DFT results

## cubic dysprosium(III) oxide (space group Ia-3, cubic), silicon on the dysprosium site, 24d site, 6-fold O coordination, mean distance 2.28 Å
HSE06 results
remark: the host's gap may be too narrow; this method missed its lab check; 4f levels left out
E(0/+1) - E_VBM: 4.85 eV
E_CBM - E(0/+1): 0.62 eV

## monoclinic ordered In0.125Al0.875N (space group Cm, monoclinic), phosphorus on the nitrogen site, chemically ordered alloy, 2a site, 4 Al neighbors, mean bond length 1.94 Å
G₀W₀@r²SCAN + r²SCAN relaxation energies results
remark: a charge may not be stable; the host's gap may be too narrow; not converged with the cell's size; not checked against measurements
E(+1/+2) - E_VBM: 0.62 eV

## diamond cubic elemental silicon, tin on a lattice site paired with a silicon self-interstitial, net spin moment: 1 μB for charge +1, 0 μB for charge 0, metastable defect configuration for charge +1
r2SCAN results
remark: one charge is never the lowest (negative U); it has rearranged away from the named sites; the pair isn't bound at some charges; this method missed its lab check
E(0/+1) - E_VBM: 0.58 eV
E_CBM - E(0/+1): 0.19 eV

## N_O in amorphous In-Ga-Zn-O (In:Ga:Zn = 3:1:2), at an O site originally bonded to Zn at 1.94 Å, Ga at 1.95 Å, Zn at 2.06 Å, In at 2.24 Å
r2SCAN results
remark: a learned potential made the glass; not checked against measurements, and a related check on crystals missed; one site in one model; may include the glass's own relaxation
E(-1/+1) - E_VBM: 0.41 eV

## GeSi3 (space group P-4m2), Ti on Si's site, an ordered alloy, on the 2g site with 2 Si + 2 Ge neighbours at a mean 2.38 Å
DD-RSH-CAM results
remark: less sure for a partly filled d or f shell; this method missed its lab check
E(-1/0) - E_VBM: 0.70 eV
E_CBM - E(-1/0): 0.19 eV

## gamma-InSe (space group R3m), interstitial Mg
HSE06 + a hydrogenic model with r²SCAN's band mass results
remark: a lower state may be missing; this method missed its lab check
E(+1/+2) - E_VBM: 1.08 eV
E_CBM - E(+1/+2): 0.08 eV

## wurtzite InN (space group P63mc), Zn on In's site
DD-RSH-CAM results
remark: an unsure finite-size correction; this method missed its lab check
E(-1/0) - E_VBM: 0.53 eV
E_CBM - E(-1/0): 0.15 eV

## oxygen interstitial (O_i) in amorphous In-Zn oxide with In:Zn = 5:1, at a site where it relaxes in charge state 0 to a peroxide ion, with O–In bonds of 2.11 and 2.17 Å on one O and 2.12 and 2.16 Å on the other
HSE06 (relaxed in HSE06) results
remark: a learned potential made the glass; not checked against measurements, and a related check on crystals missed; one site in one model; includes a lasting rearrangement of the glass
E(-2/0) - E_VBM: 1.67 eV

## α-Al2O3 (space group R-3c), N on O's site next to interstitial H, in its lowest form at each charge
HSE06 results
remark: not checked against measurements
E(0/+1) - E_VBM: 0.98 eV
rate of change with pressure of ET − EV for the (+1/0) level: -7 meV/GPa
shift per unit pressure of the (+1/0) trap depth measured from the conduction band edge, EC − ET: 59 meV/GPa

## wurtzite aluminium nitride (space group P6_3mc, hexagonal), magnesium on the aluminum site paired with oxygen on the nitrogen site, most stable geometry for each charge state
HSE06 results
remark: not checked against measurements
E(0/+1) - E_VBM: 0.11 eV
rate of change with pressure of ET − EV for the (+1/0) level: -5 meV/GPa
shift per unit pressure of the (+1/0) trap depth measured from the conduction band edge, EC − ET: 48 meV/GPa

## C on Se's site in free-standing monolayer 1T-SnSe2
HSE06 results
remark: depends on the cell's size; the same atoms are lower as another defect; such values missed their lab check
E(-1/0) - E_VBM: 1.57 eV
E_CBM - E(-1/0): -0.05 eV
ε(0/-1) − E_vac: -5.01 eV

## cubic boron nitride (space group F-43m, cubic), oxygen on the nitrogen site paired with a nitrogen-site vacancy, most stable geometry for each charge state
DD-r²SCAN results
remark: the pair may not be bound; not checked against measurements
E(0/+2) - E_VBM: 3.49 eV
rate of change with pressure of ET − EV for the (+2/0) level: -2 meV/GPa
shift per unit pressure of the (+2/0) trap depth measured from the conduction band edge, EC − ET: 6 meV/GPa

## cubic zinc telluride, cobalt on the zinc site
r²SCAN+rVV10 with HSE06 band edges results
remark: spin-orbit coupling matters here, and is left out; less sure for a partly filled d or f shell; this method missed its lab check
E(-1/0) - E_VBM: 1.42 eV
E_CBM - E(-1/0): 0.90 eV

## tetragonal zirconium oxide, aluminum interstitial
DD-RSH-CAM results
remark: a lower state may be missing; this method missed its lab check
E(+1/+3) - E_VBM: 5.66 eV
E_CBM - E(+1/+3): 1.01 eV

## rhombohedral IGZO (space group R3m, rhombohedral), cadmium on the gallium site
DD-RSH-CAM results
remark: a lower state may be missing; the carriers may be the host's own; a charge may not be stable; the host's gap may be too wide; this method missed its lab check
E(0/+1) - E_VBM: 0.58 eV
E_CBM - E(0/+1): 3.88 eV

## monoclinic ordered Sc0.125Al0.875N (space group Cm, monoclinic), carbon on the scandium site, atomically ordered alloy
r²SCAN with HSE06 band edges results
remark: a charge may not be stable; the host's gap may be too narrow; this method missed its lab check
E(0/+1) - E_VBM: 4.17 eV
E_CBM - E(0/+1): 1.18 eV
E(-1/0) - E_VBM: 4.23 eV
E_CBM - E(-1/0): 1.12 eV